First-principles data

amorphous 5:1:3 indium-gallium-zinc oxide, O atom (bonded to 2 In and 2 Zn at 1.92 to 2.20 Å), defect-free, melt-quenched sample 5 by r²SCAN (remark: such values missed their lab check; a learned potential made the glass) => ¹⁷O NMR quadrupolar coupling parameter C_Q 2.14 MHz, electric field gradient asymmetry parameter 0.25
amorphous ternary oxide containing indium and gallium in a mole ratio of 3 to 1, O atom (bonded to 4 In at 2.14 to 2.24 Å), defect-free, melt-quenched sample 7 by r²SCAN (remark: such values missed their lab check; a learned potential made the glass; the sign means little, as η is near 1) => ¹⁷O NMR quadrupolar coupling parameter C_Q -1.87 MHz, electric field gradient asymmetry parameter 0.90
amorphous ternary oxide containing indium and zinc in a mole ratio of 1 to 3, O atom (bonded to 1 In and 4 Zn; 3.37 Å from the defect) at an O vacancy (charge +2; the missing O was bonded to 4 Zn; nearest metals Zn at 1.9 Å, Zn at 2.1 Å, Zn at 2.4 Å, Zn at 2.9 Å and Zn at 2.9 Å) by r²SCAN (remark: such values missed their lab check; a learned potential made the glass) => ¹⁷O NMR quadrupolar coupling parameter C_Q 1.27 MHz, electric field gradient asymmetry parameter 0.33
amorphous 1:4:1 indium-gallium-zinc oxide, O atom (bonded to 1 In and 2 Ga; 3.73 Å from the defect) at interstitial H (charge -1; as a hydroxyl; nearest metals Ga at 2.4 Å, Zn at 2.5 Å, Ga at 2.8 Å, In at 2.8 Å and Zn at 3.0 Å) by LAK on r2SCAN geometries (remark: such values missed their lab check; a learned potential made the glass; metals trap two of the electrons, and in HSE06 such forms are almost never as stable as charge +1) => ¹⁷O NMR quadrupolar coupling parameter C_Q 4.82 MHz